- GaN (0001) face bearing H<sub>2</sub>O on one in four first-layer Ga atoms and OH on all the others, once it has adsorbed 1.0 HF/nm², 1.05 nm^2 surface supercell: r2SCAN+rVV10 (remark: a rebuilt layer, which a real surface needn't reach; the polar slab has an unscreened field; the starting surface has a lower form) back bonds broken per computational cell 8
- initially bare anatase TiO2(001), after adsorbing 7.0 HF per nm², 1.28 nm² cell: r2SCAN+rVV10 (remark: a rebuilt layer, which a real surface needn't reach; the starting surface has a lower form) back bonds broken per computational cell 8